First-principles data

1. rhombohedral Cd₂Hg₂ZnSe₅ (cadmium mercury zinc selenide) (R3m): r2SCAN unit-cell edge length a 4.280 Å, lattice parameter c 52.69 Å, calculated density 6.475 g/cm^3, ⟨d_NN⟩ 2.599 Å, minimum distance from Hg to its nearest neighbors 2.653 Å, maximum first-shell bond length around mercury 2.661 Å